First-principles data

Within r2SCAN, the He interstitial (He_i) in aluminum (Al) (in the lowest-lying minimum on its diffusion path) (remark: a rival form or path lies close; the same calculation in PBEsol missed its lab check) is found to have an isotropic principal value of the elastic dipole (positive if it expands the crystal) of 7.6 eV.
Within r²SCAN on HSE06 geometries, an Al dopant on a Ga site paired with a N interstitial (Al_Ga–N_i) in gallium(III) nitride (GaN) (charge +2, spin 1/2, about C1 symmetry, nucleus: Al with 4 N at 1.84 to 1.91 Å, part of the defect, 1.91 Å from the atom with the most spin) is found to have a quadrupole coupling eQVzz/h of ²⁷Al of 18.4 MHz and a net spin on the atom (in its Voronoi cell) of 0.011 electrons.
the first transition state in the aqueous cleavage of the Si-N bond of Si(NH2)2F-NHSiH3 (a cluster model of silicon nitride) by F⁻ (4 further explicit waters, etchant at 1 mol/L, associative path; at this point: Si-O forms and H transfer) was studied in ωB97M-V/SMD//B3LYP-D4, where its Si-N Wiberg bond order (bond to the leaving group) equals 0.72, its intrinsic atomic orbital charge on the central Si equals 1.82 e, its intrinsic atomic orbital charge on the leaving N equals -1.19 e and its Si-O Wiberg bond order (forming bond) equals 0.15.
interstitial hydrogen in amorphous gallium zinc oxide (Ga:Zn = 5:1) (174-atom supercell, sample 2) was studied in HSE06 + transition-state theory with r²SCAN prefactors (remark: a learned potential made the glass; the activation energy is too high, to judge by measurements), where its log10 of the defect's diffusivity in cm²/s (charge +1, at 100 °C) equals -14.2, its log10 of the defect's diffusivity in cm²/s (charge +1, at 200 °C) equals -11.7, its log10 of the defect's diffusivity in cm²/s (charge +1, at 300 °C) equals -10.1 and its log10 of the defect's diffusivity in cm²/s (charge +1, at 400 °C) equals -9.0.
The reaction O-H* + SiMe(OMe)3 → O-SiMe(OMe)2* + MeOH (first ligand exchange) on SiO2 (amorphous, OH coverage 4.1 nm⁻²) (lateral cell size 1.45 nm²) was studied in r²SCAN+rVV10 (remark: one patch of a glass that a learned potential made), where its zero-point correction to the activation barrier (from the adsorbed state) equals -0.05 eV, its zero-point correction to the transition-state energy (relative to the separated reactants) equals -0.02 eV, its zero-point correction to the adsorption energy before reaction equals 0.03 eV and its zero-point correction to the reaction energy (from the separated reactants to the separated products) equals -0.01 eV.
Within binary-encounter-Bethe (BEB) theory on Hartree-Fock orbitals with an ωB97M-V threshold, gaseous MnH(CO) (name: carbonylhydridomanganese) (remark: not checked against measurements; Hartree-Fock's electronic state may differ from DFT's) is found to have a total electron-impact ionization cross section at 50 eV of 6.12 Å², a total electron-impact ionization cross section at 70 eV of 6.54 Å², a total electron-impact ionization cross section at 100 eV of 6.52 Å², a total electron-impact ionization cross section at 200 eV of 5.50 Å², a total electron-impact ionization cross section at 500 eV of 3.46 Å² and a total electron-impact ionization cross section at 1000 eV of 2.17 Å².
a neutral C atom interacting with a neutral N atom in vacuum (lowest-energy state found, with respect to the isolated atoms) was studied in scalar-relativistic LDA (remark: not checked against measurements), where its interaction energy (0.05 Å apart) equals 8780.6 eV, its interaction energy (0.07 Å apart) equals 5632.7 eV, its interaction energy (0.1 Å apart) equals 3396.6 eV, its interaction energy (0.125 Å apart) equals 2405.8 eV, its interaction energy (0.15 Å apart) equals 1773.3 eV and its interaction energy (0.2 Å apart) equals 1039.8 eV.
An O atom (neighbours In at 2.05 Å (which has 3 O), In at 2.08 Å (5 O), In at 2.22 Å (6 O); 3.63 Å from the defect) at an O vacancy (charge +1; the missing O was bonded to 2 In and 2 Zn; nearest metals In at 2.0 Å, Zn at 2.1 Å, In at 2.2 Å, Zn at 2.6 Å and Ga at 3.6 Å) in a-InGaZnO (In:Ga:Zn = 5:1:6) was studied in LAK on r²SCAN geometries (remark: not checked against measurements; a learned potential made the glass; this form is never the stable one in HSE06), where its isotropic ¹⁷O hyperfine coupling equals -36.2 MHz, its principal ¹⁷O hyperfine value (smallest in size) equals -24.3 MHz, its principal ¹⁷O hyperfine value (middle in size) equals -24.5 MHz and its principal ¹⁷O hyperfine value (largest in size) equals -59.8 MHz.
the gas-phase dissociation PhNHMe⁺ → Ph + NHMe⁺ (rearranged) (parent molecule: N-methylaniline) was studied in ωB97M-V//ωB97X-D3(BJ) (remark: not checked against measurements), where its dissociation energy at 0 K equals 2.94 eV.
An O atom (bonded to 2 In and 2 Zn; 2.82 Å from the defect) at an O vacancy holding one H (charge -1; as H on metal; the missing O was bonded to 3 In and 1 Zn; nearest metals In at 1.7 Å, Zn at 2.0 Å, Zn at 2.2 Å, Zn at 2.7 Å and Zn at 3.0 Å) in non-crystalline In-Zn oxide of metal composition In:Zn = 1:3 was studied in r2SCAN (remark: not checked against measurements; a learned potential made the glass; it may ionize in a larger cell; metals trap two of the electrons, and in HSE06 such forms are almost never as stable as charge +1; without the cell's charged background, about 0.2 eV higher per unit of positive charge; with the core hole its sign may differ), where its initial-state O 1s binding-energy shift (relative to its element's mean in the defect-free film) equals 0.33 eV and its initial-state O 1s binding-energy shift (relative to the same atom without the defect) equals 0.18 eV.
An F atom (bonded to Mo, and to Mo of the surface; F-Mo 2.14 Å, F-surface Mo 2.03 Å; one of 2 alike) of intact adsorbed MoF6 on bare Mo(110) surface (θ = 0.89 nm⁻²) was studied in PBEsol ΔSCF on r²SCAN+rVV10 geometries (remark: not checked against measurements; at best metastable, as a reacted form is lower), where its core-level F 1s binding-energy shift (relative to F bonded to Mo in gaseous MoF6, after adding the adsorbate-free surface's work function) equals -3.98 eV.
an extra Li atom in amorphous ZnSnO3 (charge +1, mean over cells) was studied in HSE06 on r²SCAN geometries (remark: not checked against measurements; a learned potential made the glass), where its barrier to migrate 10 Å from its lowest site equals 1.58 eV.
Within rev-vdW-DF2, substitutional C at the Si site 1.4 Å below the Si-terminated (011) surface of MnP-type RhSi (shortest axis b, longest axis c, carbon relaxes out of the lattice site) is found to have a height of C above the clean surface's top atoms of -0.52 Å, a displacement of C from the lattice site of 0.88 Å, a distance from C to the nearest Rh of 2.03 Å, a distance from C to the nearest Si of 2.12 Å, a Bader charge of C of -0.73 e and a largest displacement of a host atom of 0.24 Å.
Within r2SCAN, an O atom (bonded to 3 In and 1 Ga at 1.91 to 2.22 Å) in non-crystalline InGaZnO4 (sample 4, generated by quenching, no defect introduced) (remark: such values missed their lab check; a learned potential made the glass) is found to have a quadrupole coupling C_Q of ¹⁷O of 1.97 MHz and a field-gradient asymmetry η of 0.55.
Within PBEsol (partly with r²SCAN force constants) + T-matrix and Boltzmann transport, a P dopant on an As site (P_As) in gallium(III) arsenide (GaAs) (uncharged defects, concentration 1×10^20 cm^-3) (remark: the same calculation in r2SCAN missed its lab check) is found to have a mean phonon-defect scattering rate from the mass change alone (0.5 THz) of 0.0052 ns⁻¹, a mean phonon-defect scattering rate from the mass change alone (1 THz) of 0.095 ns⁻¹, a mean phonon-defect scattering rate from the mass change alone (1.5 THz) of 0.67 ns⁻¹, a mean phonon-defect scattering rate from the mass change alone (2 THz) of 3.8 ns⁻¹, a mean phonon-defect scattering rate from the mass change alone (3 THz) of 13 ns⁻¹ and a mean phonon-defect scattering rate from the mass change alone (4 THz) of 3.6 ns⁻¹.
a neutral Ar atom interacting with a neutral Ca atom in vacuum (lowest state found, impact parameter b = 0, vs. Ecm) was studied in scalar-relativistic MP2 (remark: not checked against measurements), where its distance of closest approach (at 1 eV) equals 2.386 Å, its distance of closest approach (at 3 eV) equals 2.027 Å, its distance of closest approach (at 10 eV) equals 1.677 Å, its distance of closest approach (at 30 eV) equals 1.347 Å, its distance of closest approach (at 100 eV) equals 0.983 Å and its distance of closest approach (at 300 eV) equals 0.725 Å.